First-principles data

According to HSE06-D3(BJ) on r2SCAN+rVV10 geometries, a parallel bilayer of SnS2 in AbC CaB stacking (registry given bottom first, anions in caps) (remark: not checked against measurements; sensitive to the layer spacing, which this method didn't relax) has a total energy referenced to the AbC AbC stacking order of 112.62 meV per unit cell.
At the HSE level, interstitial H near the interface of HfO2 on In-terminated InP(001) (1.5 Å into the InP from interface 2, the lower cation-terminated (001) face of InP against HfO2, bonded to 1 P at charge +1, bonded to 1 P at charge -1) (remark: one site in one model; one charge is only metastable; this method missed its lab check; includes rebonding) shows a ΔQ = (Σ m_i ΔR_i²)^½ between charge states +1 and -1 of 13.0 amu^½ Å.
According to RPBE ΔSCF on r2SCAN+rVV10 geometries, a C atom (bonded to 3 H and C; one of 2 alike) of gaseous chlorodiethylaluminium (AlEt2Cl) (isolated molecule) (remark: its lab check passed, but lacked some of these elements) has a binding energy E_b of the carbon 1s level with respect to the vacuum level on a scale anchored to one measured peak of 290.48 eV and a XPS chemical shift of C 1s vs. C bonded to 4 H in CH4(g) of -0.36 eV.
According to RPBE + defect scattering theory, Ca on Al's site in Al (space group Fm-3m) has a specific residual resistivity (dilute limit) of 2.68 μΩ cm per at.%.
According to HSE06-D3//r2SCAN+rVV10, SiH4 adsorbate on a GaN(10-10) slab whose top Ga each carry one F and whose top N each carry one H (molecular adsorption, coverage 1.01 nm⁻²) (remark: not checked against measurements) has an E_ad (negative values indicate attraction to the surface) of -0.36 eV.
At the RPBE//rev-vdW-DF2 level, the reaction Si(CH3)2(N(C(CH3)(NCH3))(CH3))* → Si(CH3)(N(C(CH3)(NCH3))(CH3))* + CH3* on Cu(111) (remark: not checked against measurements) shows a Δ_rE for separately adsorbed species of 0.95 eV.
At the transition-state theory on ωB97M-V//r2SCAN+rVV10 level, the reaction O-H* + (O)2Si(SiCl3)Cl* → (O)3Si(SiCl3)* + HCl (later ligand exchange; following O-H* + Si2Cl6 → O-Si(SiCl3)Cl2* + HCl and then O-H* + O-Si(SiCl3)Cl2* → (O)2Si(SiCl3)Cl* + HCl; the grafted Si is bonded to two O of the surface; SiCl3 = trichlorosilyl) on amorphous SiO2 with 4.1 OH per nm² (1.45 nm² cell) (remark: r2SCAN+rVV10 missed its lab check on barriers; may be largely strain; one patch of a glass that a learned potential made) shows a log10 of the rate constant in s⁻¹ at 100 °C of -25.1, a log10 of the rate constant in s⁻¹ at 200 °C of -17.2, a log10 of the rate constant in s⁻¹ at 300 °C of -12.1 and a log10 of the rate constant in s⁻¹ at 400 °C of -8.5.
According to rev-vdW-DF2, SiI3CH3 adsorbed on the silicon-terminated (021) face of the C49 polymorph of TiSi2 (a axis shortest, b axis longest) has a closest I(ads)–Ti(surf) contact of 3.06 angstrom, a closest I(ads)–Si(surf) contact of 3.07 angstrom, an internal C-H bond length of the adsorbate of 1.10 angstrom, an internal C-Si bond length of the adsorbate of 1.87 angstrom and a maximum Si-I bond length within the adsorbate of 2.58 angstrom.